First-principles data

| Formula | System | Functional | Density of states within about 0.2 eV of the Fermi energy [states/eV per atom] | Strain energy E_s [meV atom⁻¹] | Mean normal membrane stress (tension positive) [N/m] |
|---|---|---|---|---|---|
| Mo3Nb2VS12 | two-dimensional structure, both in-plane lattice constants changed by -3% | PBE | 0.581 | 26.36 | -4.707 |